Computed values

* Ga-Zn-O in the amorphous phase (Ga:Zn at. ratio 1:5), O atom (neighbours Zn at 1.92 Å (which has 4 O), Zn at 1.92 Å (3 O), Zn at 1.99 Å (4 O), Zn at 2.08 Å (4 O)), defect-free quenched configuration #5: r2SCAN (remark: not checked against measurements; a learned potential made the glass) initial-state contribution to the O 1s binding energy shift from the average over O atoms in the defect-free film -0.45 eV
* amorphous InGaZnO_x (In/Ga/Zn molar ratio 2/1/1), O atom (bonded to 4 In; 3.11 Å from the defect) at an O vacancy (charge 0; the missing O was bonded to 3 In and 1 Zn; nearest metals Zn at 1.5 Å, In at 2.1 Å, In at 2.1 Å, In at 2.6 Å and In at 3.5 Å): r2SCAN (remark: not checked against measurements; a learned potential made the glass; it may ionize in a larger cell; with the core hole its sign may differ) initial-state contribution to the O 1s binding energy shift from the average over O atoms in the defect-free film 0.61 eV, initial-state O 1s core-level binding energy shift relative to the same atom in the defect-free structure -0.14 eV
* amorphous In-Ga-Zn oxide (In:Ga:Zn = 1:2:1), O atom (bonded to 1 In and 2 Ga; 3.45 Å from the defect) at an O vacancy holding one H (charge +1; as H on metal; the missing O was bonded to 1 In, 1 Ga and 1 Zn; nearest metals Zn at 2.0 Å, Ga at 2.0 Å, In at 2.9 Å, Ga at 3.1 Å and Ga at 3.2 Å): r2SCAN (remark: not checked against measurements; a learned potential made the glass; without the cell's charged background, about 0.2 eV higher per unit of positive charge; with the core hole its sign may differ) initial-state contribution to the O 1s binding energy shift from the average over O atoms in the defect-free film -0.12 eV, initial-state O 1s core-level binding energy shift relative to the same atom in the defect-free structure 0.04 eV
* amorphous In-Ga-Zn oxide (In:Ga:Zn = 3:1:1), O atom (bonded to 1 In and 2 Ga; to 2 In and 2 Ga without the defect; 3.05 Å from the defect) at an O vacancy holding one H (charge +1; as H on metal; the missing O was bonded to 2 In and 1 Ga; nearest metals Ga at 1.8 Å, In at 2.1 Å, In at 2.6 Å, In at 3.2 Å and In at 3.7 Å): r2SCAN (remark: not checked against measurements; a learned potential made the glass; without the cell's charged background, about 0.2 eV higher per unit of positive charge; with the core hole its sign may differ) initial-state contribution to the O 1s binding energy shift from the average over O atoms in the defect-free film 0.59 eV, initial-state O 1s core-level binding energy shift relative to the same atom in the defect-free structure -0.01 eV